α-Al2O3, Zn_{Al}–V_{O} complex, charge 0, spin 1/2, about C1 symmetry, nucleus: O with 4 Al at 1.88 to 1.96 Å, 3.04 Å from the atom with the most spin by DD-PBE0 on HSE06 geometries -> ¹⁷O Fermi contact term -24.3 MHz, A_dip(¹⁷O) (A∥ = A_iso + 2A_dip) -4.90 MHz, oxygen-17 quadrupole coupling constant (QCC) 2.73 MHz, net unpaired spin inside the atomic Voronoi polyhedron 0.036 electrons
HfZrO4 in Pc, F on O's site next to W on Hf's site, polar orthorhombic phase, Hf and Zr in alternate (001) planes, charge +1, spin 1, on the O site with 2 Hf and 1 Zr at a mean 2.11 Å, about C1 symmetry, nucleus: O with 1 W at 2.07 Å, 2 Zr at 2.15 to 2.28 Å and 1 Hf at 2.23 Å, 2.07 Å from the atom with the most spin by r2SCAN on HSE06 geometries (remark: in a test radical the isotropic part was over 25% off the all-electron value) -> ¹⁷O Fermi contact term -2.49 MHz, A_dip(¹⁷O) (A∥ = A_iso + 2A_dip) 1.88 MHz
monoclinic ZrO2 in P21/c, Tc on Zr's site, charge -1, spin 1, about C1 symmetry, nucleus: O with 2 Zr at 2.04 to 2.13 Å and 1 Tc at 2.10 Å, 2.1 Å from the atom with the most spin by PBEsol on HSE06 geometries -> ¹⁷O Fermi contact term 2.01 MHz, A_dip(¹⁷O) (A∥ = A_iso + 2A_dip) -2.54 MHz, oxygen-17 quadrupole coupling constant (QCC) -2.90 MHz, net unpaired spin inside the atomic Voronoi polyhedron 0.043 electrons
o-HfO2 in Pca2_1, F_{O}–Y_{Hf} complex, charge +1, spin 1/2, on the O site with 3 Hf at a mean 2.10 Å, about C1 symmetry, nucleus: O with 3 Hf at 2.09 to 2.17 Å, 2.7 Å from the atom with the most spin by PBEsol on HSE06 geometries (remark: the electron may be partly the host's own) -> ¹⁷O Fermi contact term -5.04 MHz, A_dip(¹⁷O) (A∥ = A_iso + 2A_dip) -10.9 MHz, oxygen-17 quadrupole coupling constant (QCC) 0.92 MHz, net unpaired spin inside the atomic Voronoi polyhedron 0.069 electrons
cubic Y2O3 in Ia-3, F on O's site next to Zr on Y's site, charge +1, spin 1/2, on the Y site with 6 O at a mean 2.28 Å, about C1 symmetry, nucleus: O with 1 Zr at 2.25 Å and 3 Y at 2.29 to 2.34 Å, 2.25 Å from the atom with the most spin by r2SCAN on HSE06 geometries (remark: in a test radical the isotropic part was over 25% off the all-electron value) -> ¹⁷O Fermi contact term -10.3 MHz, A_dip(¹⁷O) (A∥ = A_iso + 2A_dip) -1.98 MHz
rutile (TiO2), Pd_{Ti} defect, charge -1, spin 1/2, about D2h symmetry, nucleus: O with 2 Ti at 1.88 to 1.97 Å and 1 Pd at 2.02 Å, 2.02 Å from the atom with the most spin, mean of 4 alike by r2SCAN on HSE06 geometries (remark: in a test radical the isotropic part was over 25% off the all-electron value) -> ¹⁷O Fermi contact term -15.6 MHz, A_dip(¹⁷O) (A∥ = A_iso + 2A_dip) -1.66 MHz
Mg1 O1, B_{Mg}–Sc_{Mg} complex, charge -1, spin 1/2, about Cs symmetry, nucleus: O with 1 B at 1.37 Å and 5 Mg at 2.05 to 2.41 Å, 1.37 Å from the atom with the most spin by HSE06 -> ¹⁷O Fermi contact term -8.22 MHz, A_dip(¹⁷O) (A∥ = A_iso + 2A_dip) -13.1 MHz, oxygen-17 quadrupole coupling constant (QCC) 2.87 MHz, EFG asymmetry (V_xx − V_yy)/V_zz 0.32, net unpaired spin inside the atomic Voronoi polyhedron 0.068 electrons, spin-up minus spin-down s occupation in the atom's PAW sphere 0.001 electrons